Simulation summary

DFT (r2SCAN) predicts that CoMn2Rh (space group Imm2) has an average QTAIM charge of Mn of 0.55 e, an average QTAIM charge of Co of -0.17 e and an average QTAIM charge of Rh of -0.93 e.

DFT (r2SCAN) predicts that MgMnPt2 (space group Cmmm) has an average QTAIM charge of Mg of 1.63 e, an average QTAIM charge of Mn of 0.94 e and an average QTAIM charge of Pt of -1.28 e.

DFT (r2SCAN) gives Ba2NbO6Pr (space group R-3) an average QTAIM charge of Ba of 1.58 e, an average QTAIM charge of Pr of 2.17 e, an average QTAIM charge of Nb of 2.87 e and an average QTAIM charge of O of -1.37 e.

DFT (r2SCAN) gives Ga3Sc5 (space group P63/mcm) an average QTAIM charge of Sc of 1.37 e and an average QTAIM charge of Ga of -2.28 e.